DFT-HSE06 gives cubic Ti2C an electronic DOS in a window of about ±0.4 eV centered on the Fermi energy of 0.328 states/eV per atom.

DFT-HSE06 gives a neutral Ti-on-Ge antisite (site 2 of 2) in HfTiGe2O8 in Imm2 (24-atom cell) a theoretical widest DOS gap near the Fermi level EF of 3.641 eV and a theoretical highest occupied to lowest unoccupied eigenvalue gap of 3.641 eV.

HSEsol gives La2PoTe in P4/mmm a theoretical band-gap energy of 0.00 eV.

DFT-PBEsol predicts that a neutral interstitial O atom in Cs2Li2HfSe4 in #21 (vs. pure elements, 36 atoms/cell) has an E_f of -1.57 eV.

DFT-r2SCAN gives ScHfIr2 in #139 a cell parameter a of 4.416 angstrom, a c-axis lattice parameter of 6.967 angstrom, a crystallographic density Dx of 14.86 g/cm3, an average nearest-neighbor distance ⟨dNN⟩ of 2.812 angstrom and a smallest interatomic separation of 2.812 angstrom.

HSEsol gives the PbCd2ZnSe4 (010) surface in #8 (4.2 Å thick film) a theoretical Eg (direct) of 3.190 eV.

PET-OMAD-S (machine-learned potential) predicts that Ti at the Sc position (site 2 of 3) in Sc5Ir3 in #2 (site fraction 1/20) has a substitution energy of 0.58 eV.

DFT-HSE06 gives Be2Hg2STe3 in #25 a theoretical widest DOS gap near the Fermi level EF of 0.959 eV and a theoretical highest occupied to lowest unoccupied eigenvalue gap of 0.959 eV.

DFT (LDA) gives Mg4Zn4Te3Se5 in P1 (remark: doubtful: it includes the strain energy of another functional's geometry) a MgZnTe2–MgZnSe2 mixing energy (Pm endmembers as reference) of 14.21 meV per atom.

DFT-PBEsol predicts that neutral antisite Al on the Nb sublattice (next to 1 C and 3 N) in Nb3AlC2N2 in #156 (32 atoms per supercell) has an electronic DOS in a window of about ±0.4 eV centered on the Fermi energy of 0.353 states/eV per atom.

vdW-DF2 predicts that Na substituting for Sr in SrCa2Pt9 in R-3m (1 in 4) (remark: doubtful: it includes the strain energy of another functional's geometry) has a substitution energy of 1.90 eV.

DFT-r2SCAN predicts that Lu at the La position (12-fold site) in La4O in #166 (site fraction 1/28) has an electronic DOS in a window of about ±0.4 eV centered on the Fermi energy of 1.048 states/eV per atom.

PET-MAD-S 1.6 (machine-learned potential) gives NbV3N5 in #8 a speed of sound (shear waves, polycrystal) of 4.431 km/s and a Debye temperature from elastic wave velocities of 679.1 K.

EAM (force field) predicts that ZrTiPd in #123 (remark: doubtful: it relaxed to a cell whose proportions differ from the given one's by over 8%; without LO-TO splitting) has a highest Γ-point phonon frequency of 233 cm^-1.

DFT-HSE06 gives CaPb4Se5 in #87 a volume of 28.8 Å^3/atom.

DFT (LDA) gives an isolated sheet of TiMn2S6 in #12 (1L) a net magnetic moment μ of 0.62 μB per atom.

DFT-r2SCAN gives the SrMg2Au (110) surface in #63 (8.2 Å thick film) (remark: doubtful) an electronic DOS in a window of about ±0.2 eV centered on the Fermi energy of 0.757 states/eV per atom.

r²SCAN+SOC predicts that the ScPd6Ga2 (010) surface in #12 (6.7 Å thick film) has an electronic DOS in a window of about ±0.2 eV centered on the Fermi energy of 0.407 states/eV per atom.

DFT-PBEsol predicts that a neutral vacancy on the Se sublattice (site 1 of 3) in Ag2MnSbSe4 in #31 (vs. pure elements, 32 atoms/cell) has an E_f of 0.89 eV.

DFT-HSE06 predicts that neutral antisite Pd on the Cu sublattice in Ca2Pd2Cu in #71 (30 atoms per supercell) has an electronic DOS in a window of about ±0.4 eV centered on the Fermi energy of 0.285 states/eV per atom.

DFT-HSE06 predicts that the Nb5S4 (101) surface in #87 (9.3 Å thick film) (remark: doubtful: it includes the strain energy of another functional's geometry) has a surface energy σ of 1.55 J/m2.

vdW-DF gives the (11-20) surface of Sr2IrZn in R3m (10.8 Å film) a theoretical band-gap energy of 0.00 eV.

WC predicts that CaH4SeO6 in #15 has a theoretical widest DOS gap near the Fermi level EF of 4.373 eV and a theoretical highest occupied to lowest unoccupied eigenvalue gap of 4.373 eV.

optB88-vdW gives Ge7S3SeTe3 in #1 a theoretical highest occupied to lowest unoccupied eigenvalue gap of 0.194 eV.